Calculated properties

crystal; symmetry; system; theory; result; measured
LiRu; P-6m2; -; r2SCAN; "near-Fermi-level density of states (DOS, window half-width ≈ 0.2 eV) 0.812 states/eV per atom; average electron speed at the Fermi level 5.517 10⁵ m/s; Drude plasma energy ħω_p averaged over directions 8.058 eV; ab-plane unscreened plasma frequency 9.860 eV; intraband plasma energy for polarisation parallel to the c axis 0.583 eV; orientation-averaged ρλ product 5.489 10⁻¹⁶ Ω m²"; -
W₂PtCoP₄; No. 164; with the lattice vectors of CoNiW₂P₄; PBEsol; near-Fermi-level density of states (DOS, window half-width ≈ 0.2 eV) 0.284 states/eV per atom; -
ordered RuGa₀.₅Al₀.₅; No. 225; with the lattice vectors of Co₂GaAl; TPSS; "near-Fermi-level density of states (DOS, window half-width ≈ 0.2 eV) 0.665 states/eV per atom; average electron speed at the Fermi level 5.904 10⁵ m/s"; -
NiPtSi₂; No. 26; with the lattice vectors of CoNiSi₂; r2SCAN; near-Fermi-level density of states (DOS, window half-width ≈ 0.2 eV) 0.219 states/eV per atom; -
Li₂Si; No. 166; -; HSE06; near-Fermi-level density of states (DOS, window half-width ≈ 0.2 eV) 0.150 states/eV per atom; -
RuRh; No. 221; -; TPSS; "near-Fermi-level density of states (DOS, window half-width ≈ 0.2 eV) 1.718 states/eV per atom; average electron speed at the Fermi level 3.449 10⁵ m/s; near-EF spin polarization -27.47 %; highest spin moment of any atom 0.565 Bohr magnetons"; -
B2 ZnMn; Pm-3m; -; r2SCAN+SOC; "near-Fermi-level density of states (DOS, window half-width ≈ 0.2 eV) 0.483 states/eV per atom; highest spin moment of any atom 3.821 Bohr magnetons; maximum absolute local orbital moment 0.002 Bohr magnetons"; Mn0.50Zn0.50 (alloy, β1, CsCl type, Pm-3m): ordered moment 3.4 μB (for Mn, canted, total Mn moment, neutron diffraction)
Cu₄PdSr; No. 187; -; vdW-DF-cx; near-Fermi-level density of states (DOS, window half-width ≈ 0.2 eV) 0.275 states/eV per atom; -
MoSrF₆; No. 87; -2% [110] uniaxial strain; vdW-DF-C09; "near-Fermi-level density of states (DOS, window half-width ≈ 0.2 eV) 0.950 states/eV per atom; near-EF spin polarization 100 %; highest spin moment of any atom 1.616 Bohr magnetons"; -
PtLaBN; No. 129; -; LDA; near-Fermi-level density of states (DOS, window half-width ≈ 0.2 eV) 0.306 states/eV per atom; -
HfScP₂; No. 166; -; LAK; "near-Fermi-level density of states (DOS, window half-width ≈ 0.2 eV) 0.333 states/eV per atom; average electron speed at the Fermi level 7.221 10⁵ m/s"; -
Al₂Zn₄Ba₂SiGe; No. 38; ε = -2.25% along [001], all other strain components zero; LDA; "near-Fermi-level density of states (DOS, window half-width ≈ 0.2 eV) 0.376 states/eV per atom; E(ε) − E(0) 3.570 meV atom⁻¹; applied uniaxial stress (σ > 0 for tension) -2.656 GPa"; -
Rh2PtIn; P4/mmm; -; PBEsol; "near-Fermi-level density of states (DOS, window half-width ≈ 0.2 eV) 0.819 states/eV per atom; average electron speed at the Fermi level 4.058 10⁵ m/s; shear modulus (VRH average) 83.55 GPa; VRH Young's modulus 223.0 GPa; C11 303.3 GPa; C12 169.2 GPa"; -
VCoO₃; No. 63; -; PBEsol+SOC; "near-Fermi-level density of states (DOS, window half-width ≈ 0.2 eV) 1.010 states/eV per atom; highest spin moment of any atom 2.341 Bohr magnetons; maximum absolute local orbital moment 0.184 Bohr magnetons"; -
Ni₂C; No. 189; with the lattice vectors of Ni₂B; PBEsol; near-Fermi-level density of states (DOS, window half-width ≈ 0.2 eV) 0.422 states/eV per atom; -
Pd₃Ru₃Ge₂Si; No. 38; -; LAK; near-Fermi-level density of states (DOS, window half-width ≈ 0.2 eV) 0.583 states/eV per atom; -
ScNi4Ag; F-43m; on the lattice of NdNi4Ag; r2SCAN; near-Fermi-level density of states (DOS, window half-width ≈ 0.2 eV) 1.163 states/eV per atom; -
Sn₂CuAu₂Ni; No. 71; at 8 GPa; HSE06; near-Fermi-level density of states (DOS, window half-width ≈ 0.2 eV) 0.294 states/eV per atom; -
Bi₂Cd₄O; No. 139; -; WC; near-Fermi-level density of states (DOS, window half-width ≈ 0.2 eV) 0.336 states/eV per atom; -
BaNiSn3; I4mm; -1% biaxial strain in the (001) plane; r2SCAN; "near-Fermi-level density of states (DOS, window half-width ≈ 0.2 eV) 0.342 states/eV per atom; E(ε) − E(0) 1.967 meV atom⁻¹; average of the two in-plane principal stresses (tension taken as positive) -1.287 GPa"; -
D019 Al₃Ti; -; -; LAK; "near-Fermi-level density of states (DOS, window half-width ≈ 0.2 eV) 0.558 states/eV per atom; relative total energy (I4/mmm phase taken as zero) 80.37 meV atom⁻¹"; -
Ru₅Ge; No. 10; -; HSE06; near-Fermi-level density of states (DOS, window half-width ≈ 0.2 eV) 0.725 states/eV per atom; -
Ga₆ZrMg; No. 123; -; r2SCAN; near-Fermi-level density of states (DOS, window half-width ≈ 0.2 eV) 0.328 states/eV per atom; -
CGe₂Si₅; No. 156; applied [11-20]–[1-100] shear of +2.25%; PBEsol; "near-Fermi-level density of states (DOS, window half-width ≈ 0.2 eV) 0.092 states/eV per atom; E(ε) − E(0) 1.509 meV atom⁻¹; τ_shear 1.226 GPa"; -